Computed values

When a Sc dopant on a Ca site (Sc_Ca) in Ca2Ti3O8 [C2/m, No. 12] (1/8 substitution) is calculated with r2SCAN0 (remark: doubtful), the net spin moment of the cell is 0.000 μB and the largest spin moment on one atom is 0.000 μB.
We ran r2SCAN meta-GGA on an Y4PdNi(001) slab [C2/c, No. 15] (5.1 Å thick film) and found that its mean distance to the nearest neighbour is 2.635 Å, its distance between the film's outermost nuclei is 3.829 Å and its shortest distance between two atoms is 2.615 Å.
When a film, in (110) orientation, of GdHg (thickness ≈ 13 Å) is calculated with GGA-PBEsol, the density of states within about 0.2 eV of the Fermi level is 1.488 states/eV per atom, the spin polarisation near the Fermi level is -12.81 % and the largest spin moment on one atom is 7.207 μB.
When a neutral P vacancy in La3P2S [P-3m1] (54-atom cell) is calculated with r2SCAN meta-GGA, the density of states within about 0.4 eV of the Fermi level is 0.374 states/eV per atom.